Simulation summary

Within PBEsol, a two-dimensional structure of GeSSe is found to have an average nearest-neighbor distance ⟨dNN⟩ of 2.464 Å, a vertical distance between the top and bottom atoms of 2.905 Å, a unit-cell edge length a of 3.479 Å and a ⟨dNN⟩ (Ge site, 6-fold coordination) of 2.480 Å.

PbGe3 (lead germanide) in P3m1, #156 (on the lattice of SnGe3) was studied in r2SCAN, where its average nearest-neighbor distance ⟨dNN⟩ equals 2.497 Å and its ⟨dNN⟩ (Pb site, 4-fold coordination) equals 2.635 Å.

Within LDA, HfTi3AlN3 (hafnium titanium aluminum nitride) in P-3m1, #164 (+1% uniaxial strain along [0001], other dimensions held) is found to have an average nearest-neighbor distance ⟨dNN⟩ of 2.187 Å, a minimum first-shell coordination distance d_min of N of 2.054 Å and a maximum distance from N to its first-shell neighbors of 2.178 Å.

A two-dimensional structure of Bi3SbSe2Te4 (+0.75% biaxial strain in its plane) was studied in PBEsol, where its average nearest-neighbor distance ⟨dNN⟩ equals 2.968 Å, its vertical distance between the top and bottom atoms equals 7.291 Å, its minimum first-shell coordination distance d_min of Se equals 2.851 Å and its maximum distance from Se to its first-shell neighbors equals 2.878 Å.

Within PBE, ZrTi5N4O6 in Cm, #8 (+1% biaxial strain in the (001) plane, other dimensions held) is found to have an average nearest-neighbor distance ⟨dNN⟩ of 1.982 Å, a minimum first-shell coordination distance d_min of Zr of 2.028 Å and a maximum distance from Zr to its first-shell neighbors of 2.267 Å.

Within PBEsol, Ga2Al2GeO8 in C2/m, #12 (+1% uniaxial strain along [010], other dimensions held) is found to have an average nearest-neighbor distance ⟨dNN⟩ of 1.850 Å, a minimum first-shell coordination distance d_min of Ge of 1.848 Å and a maximum distance from Ge to its first-shell neighbors of 1.954 Å.

A two-dimensional structure of HfSnSe2Te2 (+1.5% biaxial strain in its plane) was studied in PBE, where its average nearest-neighbor distance ⟨dNN⟩ equals 2.765 Å, its vertical distance between the top and bottom atoms equals 3.362 Å, its minimum first-shell coordination distance d_min of Sn equals 2.799 Å and its maximum distance from Sn to its first-shell neighbors equals 3.040 Å.

Within PBEsol, a two-dimensional structure of germanium monophosphide (-1.2% biaxial strain in its plane) is found to have an average nearest-neighbor distance ⟨dNN⟩ of 2.338 Å, a vertical distance between the top and bottom atoms of 5.010 Å, a minimum first-shell coordination distance d_min of P of 2.332 Å and a maximum distance from P to its first-shell neighbors of 2.362 Å.